Calculated properties

* CsAgHfTe3 (space group Cmcm): r2SCANh cell volume per atom 33.9 Å³/atom
* BeBaSi (space group P63/mmc): r2SCAN+rVV10 net magnetization 0.00 μB/atom
* CdLi2GeS4 (space group I-4): r²SCAN electron density-of-states effective mass 1.17 m0, hole density-of-states effective mass 4.90 m0, minimum interband spacing to the next-higher band over near-edge electron states 0.85 eV, electron effective mass in the lightest direction 0.63 m0, electron effective mass in the heaviest direction 1.84 m0, abs(Ec↑ − Ec↓) 0.00 eV
* RhNiCeAs2(101) surface (space group P4/nmm): RPBE E_ads(O) from RPBE -1.39 eV, energy of adsorption of CO (GGA-RPBE) -0.73 eV, relative adsorption energy Ead(O) − Ead(CO) at the RPBE level -0.66 eV
* Hg5Hf9C8 (space group C2/m): r²SCAN net magnetization 0.00 μB/atom
* LiMgPdSn-type AlCoFeTi: r2SCAN+rVV10 cell volume per atom 11.9 Å³/atom
* Hf8AuC4PBr7 (space group Cm): r²SCAN calculated VBM–CBM gap 0.00 eV
* Al4Zn21Mg19Si40P84 (space group C2): LAK net magnetization 0.00 μB/atom
* WNbCsO5F2 (space group Pmn21): r2SCAN+rVV10 formation energy from the elements -2.83 eV/atom
* SnIn4Mg4Te12 (space group C2): r2SCAN+rVV10 cell volume per atom 35.3 Å³/atom
* Tb2C2Te (space group C2/c): r²SCAN shear modulus G 39 GPa, Young's modulus of elasticity 101 GPa
* Ti4YSrBaKO12 (space group Pmm2): HSE calculated VBM–CBM gap 3.88 eV